Formula; Symmetry; Functional; Result
trigonal Zn₂PbTl₃F₉; P-3m1; r2SCAN shifted to the HSE06 gap; "long-wavelength refractive index 1.81; high-frequency relative permittivity 3.28; RI at 589 nm 1.85; long-wavelength Δn 0.002; Δn at 589 nm 0.001; Abbe number 33"
SrScH5; C2/c; r2SCAN meta-GGA; ΔEf -0.6 eV atom⁻¹
cubic Ga₁₂FeY₄; Im-3m; r2SCAN meta-GGA; "unscreened plasma frequency 4.06 eV; rms electron group velocity at EF 6.39 ×10⁵ m/s; ρλ 20.4 ×10⁻¹⁶ Ω m²; spin polarization P of the electric current -21 %"
monoclinic Np₃LaCs₂O₁₂; C2/m; r2SCAN+U; calculated band gap Eg 1.6 eV
MgScZrS4; Imma; r2SCAN meta-GGA; "width of the hyperbolic region 0.31 eV; mean imaginary dielectric constant ε₂ due to interband transitions at wavelengths of 800 to 2500 nm 1.2"
tetragonal Ga₂RhZr₂; P4/mbm; r2SCAN meta-GGA; "per-atom electron population of the occupied Zr(4d) states 3.0; occupied Zr 4d band centre relative to EF -2.04 eV; per-atom electron population of the occupied Rh(4d) states 8.3; occupied Rh 4d band centre relative to EF -2.44 eV; per-atom electron population of the occupied Ga(4s) states 1.1; occupied Ga 4s band centre relative to EF -6.95 eV"
triclinic Rh₂Ni₅V₂; P-1; r2SCAN meta-GGA; "mean atoms-in-molecules (AIM) charge on V 1.09 e; mean atoms-in-molecules (AIM) charge on Ni -0.19 e; mean atoms-in-molecules (AIM) charge on Rh -0.63 e"
HfZr2TiO; P4/mmm; r2SCAN meta-GGA; ΔEf -1.2 eV atom⁻¹
trigonal TiHgTeO₆; P-31c; HSE06 hybrid DFT; calculated band gap Eg 3.0 eV
hexagonal VAgS₂; P-6m2; r2SCAN with spin–orbit coupling; "magnetic anisotropy constant K 0.0080 MJ/m³; MAE 0.0035 meV per magnetic atom"
monoclinic Ni₂Ba₃P₄; C2/m; r2SCAN meta-GGA; "⟨V_Bader⟩(Ba) 27.2 Å³; ⟨V_Bader⟩(Ni) 14.9 Å³; ⟨V_Bader⟩(P) 26.0 Å³"
triclinic C₉H₉Br₃; P-1; r2SCAN+rVV10; me* 0.59 m₀